According to rev-vdW-DF2, solid Pr(phen)(S2CNEt2)3 (4 formula units per primitive cell of the P21/c molecular crystal) has a ⟨Pr–S⟩ of 2.932 Å, a ⟨Pr–N⟩ of 2.634 Å, a shortest S···H contact between neighbouring molecules of 2.59 Å, a shortest C···H contact between neighbouring molecules of 2.70 Å and a shortest intermolecular hydrogen–hydrogen contact distance of 2.14 Å.